Q: What does BEEF-vdW give for CuAu-ordered CuInS2 (P-4m2) (-1% biaxial strain in the (001) plane)?
A: The E_strain is 1.053 meV per atom and the mean biaxial stress (tension positive) is -0.717 GPa.

Task: estimate the DFT (PBEsol) result for RbK2LaCl6 (No. 146) (under uniaxial strain of +4.5% in the [0001] direction, other dimensions fixed).
Answer: E_strain 3.512 meV per atom and σ (uniaxial, tension positive) 0.706 GPa

Task: estimate the PET-OMat-S (machine-learned potential) result for BaAlGaB2O7 (R3) (+2.4% uniaxial strain along [11-20]).
Answer: E_strain 3.345 meV per atom and σ (uniaxial, tension positive) 2.853 GPa

Task: estimate the DFT (r2SCAN) result for zinc-blende BeSe (F-43m) (+1.5% biaxial strain in the (001) plane).
Answer: E_strain 3.322 meV per atom and mean biaxial stress (tension positive) 2.068 GPa

Task: estimate the rev-vdW-DF2 result for Na3Ag2AuF6 (C2/m) (+1.6% biaxial strain in the (001) plane).
Answer: E_strain 0.134 meV per atom and mean biaxial stress (tension positive) 0.605 GPa

Task: estimate the DFT (PBEsol) result for CuAgZnGeS4 (No. 82) ([110], [001] shear strain component = +3.38%).
Answer: E_strain 2.657 meV per atom and shearing stress 1.290 GPa

Task: estimate the AM05 result for LiO (No. 136) (under uniaxial strain of -0.8% in the [100] direction).
Answer: E_strain -0.053 meV per atom and σ (uniaxial, tension positive) 0.203 GPa

Q: What does PET-OMAD-S (machine-learned potential) give for Hf4RhIn (No. 123) (+2.4% equibiaxial strain in (001))?
A: The E_strain is 6.868 meV per atom and the mean biaxial stress (tension positive) is 2.423 GPa.

Q: What does PET-OMat-S (machine-learned potential) give for SnB2TiS6 (No. 148) (+1% equibiaxial strain in (0001))?
A: The E_strain is 1.287 meV per atom and the mean biaxial stress (tension positive) is 1.038 GPa.

Q: What does DFT (r2SCAN) give for ordered In0.25Al0.75Sb (No. 121) (-1% equibiaxial strain in (100))?
A: The E_strain is 1.591 meV per atom and the mean biaxial stress (tension positive) is -0.839 GPa.

Q: What does DFT (LDA) give for CdZn3Se3Te (No. 8) (under uniaxial strain of -3% in the [001] direction)?
A: The E_strain is 4.367 meV per atom and the σ (uniaxial, tension positive) is -1.866 GPa.

Task: estimate the AM05 result for 2H-YCuO2 (No. 194) (-0.5% equibiaxial strain in (0001)).
Answer: E_strain 0.427 meV per atom and mean biaxial stress (tension positive) -0.899 GPa

Task: estimate the r2SCAN+rVV10 result for WMoS4 (P-6m2) (-1% uniaxial strain along [11-20]).
Answer: E_strain 1.369 meV per atom and σ (uniaxial, tension positive) -2.379 GPa

Q: What does DFT (r2SCAN) give for ordered Hg0.6Zn0.4Te (No. 119) (under uniaxial strain of +1.2% in the [001] direction)?
A: The E_strain is 0.436 meV per atom and the σ (uniaxial, tension positive) is 0.362 GPa.

Q: What does rVV10 give for WTlOBr4 (No. 12) (+1.6% equibiaxial strain in (100)) (remark: doubtful: two programs disagree under rVV10)?
A: The E_strain is 5.598 meV per atom.

Q: What does DFT (PBEsol) give for Mg2Pd3Sb (P-3m1) (+1.2% biaxial strain in the (0001) plane) (remark: doubtful)?
A: The E_strain is 3.278 meV per atom.